Simulation summary

the gas-phase ligand-exchange reaction MoH$_2$Cl$_2$ + BH$_3$ → MoH$_3$Cl + BH$_2$Cl was studied in ωB97X-D3(BJ), where its length of the new molybdenum–hydrogen bond in the first reaction product equals 1.68 Å, its MBO of the newly formed Mo–H bond in product 1 equals 0.98 and its net atomic charge of Mo in the first product by Hirshfeld partitioning equals 0.55 e.
Within ωB97X-D3(BJ), the gas-phase ligand exchange MoH3Cl + SiH4 → MoH4 + SiH3Cl is found to have a length of the new molybdenum–hydrogen bond in the first reaction product of 1.69 Å, a MBO of the newly formed Mo–H bond in product 1 of 0.98, a net atomic charge of Mo in the first product by Hirshfeld partitioning of 0.55 e, a Si–Cl internuclear separation for the new bond in the second-listed product of 2.05 Å, a Mayer bond order between the newly bonded Si and Cl atoms in the second product of 1.13 and a q$_{Hirshfeld}$(Si) in product 2 of 0.34 e.
the reactant complex of the gas-phase silylation MoH2Cp2 + Si2Cl6 → MoH(SiCl3)Cp2 + SiHCl3 (calculated as a singlet) was studied in ωB97X-D3(BJ), where its molybdenum–hydrogen distance for the bond that the reaction cleaves equals 1.69 Å, its Mayer bond order of the Mo–H bond broken in the reaction equals 0.80, its scissile Si–Si bond distance equals 2.34 Å, its Mayer index for the Si–Si bond that undergoes scission equals 0.89, its Mo-Si bond distance (bond that forms during the reaction) equals 4.54 Å and its MBO(Mo–Si) for the bond formed during the reaction equals 0.00.